Computed values

Within MGGAC, AlRhF6 (R-3) (-3% uniaxial strain along [1-100]) is found to have a calculated direct gap E_g,dir of 3.159 eV.

Within DD-RSH-CAM, SrCaAg4S4 (C2/m) is found to have a calculated direct gap E_g,dir of 2.226 eV.

Within GW (G0W0@r2SCAN), Ba2AuO2I (R-3m) is found to have a calculated direct gap E_g,dir of 3.442 eV.

hexagonal La2O3 (P-3m1) was studied in DD-r2SCANH, where its calculated direct gap E_g,dir equals 6.105 eV. Experiment gives La2O3 (C-form, Ia-3) an optical gap of 5.6 eV (film, onset of strong absorption, UV absorption edge).

Mg5S4Te (I-4m2) (+2.25% biaxial strain in the (001) plane) was studied in HISS, where its calculated direct gap E_g,dir equals 3.381 eV, its elastic strain energy equals 3.438 meV atom⁻¹ and its ⟨σ_∥⟩ (tension positive) equals 0.973 GPa.

Within r2SCAN+D3(BJ), TiClBr3 (Cc) is found to have a calculated direct gap E_g,dir of 2.008 eV.

Within PBEsol+D3(BJ), HgZn3S4 (Cm) (at 0.5 GPa) is found to have a calculated direct gap E_g,dir of 1.233 eV.

Within DFT-HSE06, BaCaZnBi2 (Cmc21) (+1% biaxial strain in the (001) plane) is found to have a calculated direct gap E_g,dir of 0.489 eV.